Simulation summary

compound, space group, system, method, remark, result
an O vacancy near the interface of SiO2 on Si(001), -, "0.0 Å into the Si from interface 1, total charge 0, reaction: Si-Si + H2O → Si-OH + H-Si", r²SCAN + transition-state theory with a kT/h prefactor, one path at one site in one model; may include a change elsewhere in the stack; an end point may not be fully relaxed; not checked against measurements, log10 of the zero-point-corrected forward rate per second (at 125 °C) -12.7; log10 of the zero-point-corrected forward rate per second (at 400 °C) -2.0; log10 of the zero-point-corrected reverse rate per second (at 125 °C) -16.0; log10 of the zero-point-corrected reverse rate per second (at 400 °C) -4.0
AlN, P63mc, "Al vacancy at the threading edge (a-type) dislocation, Burgers vector 1/3⟨11-20⟩, line along [0001], glide plane (1-100), core structure: 4 ring, one defect per 10.0 Å of line", DFT-r2SCAN, this method missed its lab check in Si; may include the metastable core's own relaxation, "binding energy to the dislocation (positive if they attract, Fermi level at mid-gap, charge -1 at the core and -2 in the bulk) 4.42 eV; binding energy to the dislocation (positive if they attract, charge +1) 6.03 eV; binding energy to the dislocation (positive if they attract, charge 0) 4.70 eV; binding energy to the dislocation (positive if they attract, charge -1) 4.98 eV; binding energy to the dislocation (positive if they attract, charge -2) 4.65 eV; binding energy to the dislocation (positive if they attract, charge -3) 4.07 eV"
product complex of the gas-phase ligand exchange SiH2Cl2 + Al(N(CH3)2)3 → SiH2ClN(CH3)2 + Al(N(CH3)2)2Cl, -, singlet spin state, PW6B95-D3(BJ)//ωB97X-D3(BJ), not checked against measurements, enthalpy at 298 K relative to the separated reactants -185.1 kJ/mol
single N-for-O substitution in an amorphous oxide with cation composition In:Ga:Zn = 2:1:3, -, "O site, d(O–In) = 2.10, 2.10, 2.26 Å and d(O–Zn) = 2.17 Å in the defect-free cell", DFT-r2SCAN, "a learned potential made the glass; not checked against measurements, and a related check on crystals missed; one site in one model", transition level above valence band (+1/-1) 0.85 eV
a shorted capacitor of polar (Pca21) Hf0.5Zr0.5O2 (001) between Mo(110) electrodes, -, "6 cation planes thick, ordered alloy, bcc Mo strained to fit the film, abrupt single-domain model, polarization counted from cubic fluorite", RPBE on r²SCAN+rVV10 geometries, the same calculation in r2SCAN+rVV10 missed its lab check; the film is so thin that its interfaces distort its middle; includes any change in the interface's bonding, change in the electron barrier on polarization switching (pointing away from the electrode minus toward it) 0.14 eV
gas-phase dissociation Co(CO)(NO)(OH2)⁻ (in loosely held pieces) → Co(CO)(OH2) + NO⁻, -, -, ωB97M-V//ωB97X-D3(BJ), not checked against measurements; spin-contaminated, dissociation energy at 0 K 2.58 eV
W on Ga's site with added H near the interface of amorphous SiO2 on amorphous InGaZnO4 (model 2), -, "a-InGaZnO4 side of interface 1, d = 4.0 Å", DFT-HSE06, one site in one model, net spin moment (charge state +4) 0.00 μB
MgO, -, copper at an interstitial site, DFT-HSE06, -, "distance from the Cu atom to its nearest neighbour, O (charge +2) 1.79 Å; distance from the Cu atom to its nearest neighbour, O (charge +1) 1.94 Å; distance from the Cu atom to its nearest neighbour, O (charge 0) 2.00 Å"